Computed values

With r2SCAN, we obtain for an O atom (bonded to 2 In and 1 Ga; 3.54 Å from the defect) at interstitial H (charge -1; as a hydroxyl; nearest metals Ga at 2.5 Å, Zn at 2.5 Å, Ga at 2.9 Å, Zn at 2.9 Å and Zn at 3.2 Å) in amorphous InGaZnO4 of low density (4.75 g/cm³) (remark: not checked against measurements; a learned potential made the glass; metals trap two of the electrons, and in HSE06 such forms are almost never as stable as charge +1; includes a lasting rearrangement of the glass; without the cell's charged background, about 0.2 eV higher per unit of positive charge; with the core hole its sign may differ) a ΔE_B(O 1s, initial state) with respect to the pristine-film O average of 0.00 eV and a ΔE_B(O 1s, initial state) with respect to the same site in the defect-free cell of 0.00 eV.
Calculations on an O atom (neighbours Ga at 1.84 Å (which has 4 O), Zn at 1.89 Å (3 O), In at 2.06 Å (5 O); 2.56 Å from the defect) at an O vacancy (charge +2; the missing O was bonded to 1 In and 3 Zn; nearest metals Zn at 2.2 Å, In at 2.4 Å, Zn at 2.8 Å, Ga at 3.0 Å and Zn at 3.0 Å) in non-crystalline In–Ga–Zn oxide with [In]:[Ga]:[Zn] = 1:3:6 with r2SCAN (remark: not checked against measurements; a learned potential made the glass; without the cell's charged background, about 0.2 eV higher per unit of positive charge; with the core hole its sign may differ) yield a ΔE_B(O 1s, initial state) with respect to the pristine-film O average of 0.25 eV and a ΔE_B(O 1s, initial state) with respect to the same site in the defect-free cell of 0.70 eV.
Calculations on an O atom (bonded to 1 In and 3 Zn; 3.91 Å from the defect) at an O vacancy (charge 0; the missing O was bonded to 1 In, 1 Ga and 2 Zn; nearest metals In at 1.5 Å, Ga at 1.8 Å, Zn at 1.8 Å, Zn at 2.8 Å and Ga at 3.7 Å) in non-crystalline In–Ga–Zn oxide with [In]:[Ga]:[Zn] = 2:1:1 with r2SCAN (remark: not checked against measurements; a learned potential made the glass; with the core hole its sign may differ) yield a ΔE_B(O 1s, initial state) with respect to the pristine-film O average of 0.13 eV and a ΔE_B(O 1s, initial state) with respect to the same site in the defect-free cell of -0.04 eV.
With r2SCAN, we obtain for an O atom (bonded to 3 In; 1.64 Å from the defect) at interstitial H (charge +1; as a hydroxyl; nearest metals In at 2.5 Å, In at 2.5 Å, In at 2.7 Å, In at 2.8 Å and In at 2.9 Å) in amorphous In₂O₃ (a-In₂O₃) (remark: not checked against measurements; a learned potential made the glass; without the cell's charged background, about 0.2 eV higher per unit of positive charge; with the core hole its sign may differ) a ΔE_B(O 1s, initial state) with respect to the pristine-film O average of -0.03 eV and a ΔE_B(O 1s, initial state) with respect to the same site in the defect-free cell of 0.42 eV.